{"formula": "Si(100)-p(2×2) (clean, buckled dimers)", "case": "band of the bend of CH bonded to two C and Hf (mixed with the C-C stretch of CH bonded to two C and Hf; the 3rd highest in wavenumber of 6 such; one mode per cell) at the reacting site after the step HfCp(NMe2)3 → Hf(C5H5)(NMe2)2* + NMe2*, lateral cell size 1.2 nm²", "xc": "rev-vdW-DF2", "remark": "the product may have lower forms", "harmonic normal-mode frequency [cm⁻¹]": 1064}
{"formula": "SiO2(101) (α-cristobalite, 4.9 single silanols/nm²)", "case": "band of the bend of OH bonded to Si (the lower in wavenumber of 2 such; one mode per cell) at the reacting site after the step O-Ru(C5H5)* + H2O + H2O → O-Ru(OH)* + CpH + H2O (earlier: RuCp2 binds at O-H and loses Cp as CpH), lateral cell size 1.6 nm²", "xc": "rev-vdW-DF2", "remark": "such values missed their lab check in r2SCAN+rVV10; the product may have lower forms", "harmonic normal-mode frequency [cm⁻¹]": 951}
{"formula": "hydroxylated monoclinic HfO2(001), with 7.6 bridging OH per nm²", "case": "band of the bend of OH bonded to two Hf (the 3rd highest in wavenumber of 3 such; 3 modes per cell) at the reacting site before the step O-H* + MoO2Cl2 → O-MoO2Cl* + HCl, 1.1 nm² cell", "xc": "DFT-PBEsol", "remark": "such values missed their lab check in r2SCAN+rVV10; less sure, as it couples to atoms that were held", "ω_harm (intensity-weighted mean) [cm⁻¹]": 699}
{"formula": "hydroxylated α-Al2O3(0001) slab bearing 15.3 bridging OH per square nanometer of surface", "case": "band of the bend of OH bonded to two Al (the 5th highest in wavenumber of 7 such; 2 modes per cell) at the reacting site before the step O-H* + (O)2MoF4* → (O)3MoF3* + HF (earlier: MoF6 binds at O-H and loses F as HF, then the grafted group loses F as HF to another O-H), lateral cell size 1.4 nm²", "xc": "DFT-PBEsol", "remark": "such values missed their lab check in r2SCAN+rVV10; less sure, as it couples to atoms that were held", "ω_harm (intensity-weighted mean) [cm⁻¹]": 771}
{"formula": "bare ruthenium (0001) substrate", "case": "band of the bend of CH bonded to two C and two Ru (the 3rd highest in wavenumber of 3 such; 2 modes per cell) at the reacting site after the step RuCp2 → C10H9Ru* + H* (RuCp2 dissociates at a C-H bond of a ring), lateral cell size 1.0 nm²", "xc": "rev-vdW-DF2", "remark": "such values missed their lab check in r2SCAN+rVV10; the product may have lower forms", "ω_harm (intensity-weighted mean) [cm⁻¹]": 733}
{"formula": "β-phase Si3N4 (0001) surface with areal densities of 6.0 OH/nm² and 6.0 NH/nm²", "case": "band of the antisymmetric Hf-Cl stretch of Cl bonded to Hf (2 modes per cell) at the reacting site after the step O-H* + HfCl4 → O-HfCl3* + HCl, lateral cell size 1.5 nm²", "xc": "rev-vdW-DF2", "remark": "such values missed their lab check in r2SCAN+rVV10; the product may have lower forms; less sure, as it couples to atoms that were held", "ω_harm (intensity-weighted mean) [cm⁻¹]": 386}
{"formula": "bare Mo(110)", "case": "band of the antisymmetric deformation of CH3 bonded to Mo and Si (mixed with the umbrella of CH3 bonded to Mo and Si; the lower in wavenumber of 2 such; one mode per cell) at the reacting site after the step SiMe3(NMe2) → SiMe3* + NMe2*, 1.1 nm² cell", "xc": "rev-vdW-DF2", "remark": "such values missed their lab check in r2SCAN+rVV10; the product may have lower forms", "harmonic normal-mode frequency [cm⁻¹]": 1276}
{"formula": "InGaZnO4 (amorphous, surface OH: 6.9 nm⁻²)", "case": "band of the torsion of OH bonded to Ga (one mode per cell) at the reacting site after the step O-H* + O-AlMe2* → (O)2AlMe* + CH4 (earlier: AlMe3 monomer binds at O-H and loses Me as CH4), lateral cell size 1.2 nm²", "xc": "r²SCAN+rVV10", "remark": "such values missed their lab check in r2SCAN+rVV10; one small patch, and a learned potential made the glass; noisy force constants; the product may have lower forms", "harmonic normal-mode frequency [cm⁻¹]": 543, "ν̃_harm with H replaced by ²H [cm⁻¹]": 394}
{"formula": "bare silver (111) substrate", "case": "band of the antisymmetric N-C stretch of CH3 bonded to N (mixed with the rock of CH3 bonded to N; one mode per cell) at the reacting site after the step SiMe3(NMe2) → SiMe3* + NMe2*, lateral cell size 1.2 nm²", "xc": "DFT-PBEsol", "remark": "such values missed their lab check in r2SCAN+rVV10; the product may have lower forms", "harmonic normal-mode frequency [cm⁻¹]": 1142}
{"formula": "bare Cu(111)", "case": "band of the antisymmetric C-H stretch of CH3 bonded to N (2 modes per cell) at the reacting site after the step SiMe3(NMe2) → SiMe3* + NMe2*, 0.9 nm² cell", "xc": "DFT-PBEsol", "remark": "such values missed their lab check in r2SCAN+rVV10; the product may have lower forms", "ω_harm (intensity-weighted mean) [cm⁻¹]": 2931}
{"formula": "Si0.5Ge0.5(100) bearing OH at the Si end and H at the Ge end of each dimer, zigzagging along the dimer row", "case": "gain peak (mostly the O-H stretch of weakly hydrogen-bonded OH bonded to Si) in the infrared difference spectrum (after less before, reacting groups only, field normal to the surface, 20 cm-1 line width) of the step O-H* + SiMe3(NMe2) → O-SiMe3* + HNMe2, lateral cell size 1.2 nm²", "xc": "r²SCAN+rVV10", "remark": "one random arrangement of the alloy; the product may have lower forms", "harmonic normal-mode frequency [cm⁻¹]": 3759}
{"formula": "4H-SiC", "case": "C-on-Si antisite paired with a substitutional Sc impurity at the Si site (C_Si–Sc_Si), 4H polytype, charge -1, C1 symmetry, local vibrational mode: the 3rd highest of 5, in a phonon gap", "xc": "PBEsol at r²SCAN's lattice", "remark": "its lab check passed, but had no case like this", "harmonic frequency calculated in the 96-atom host supercell with one k-point [cm⁻¹]": 694}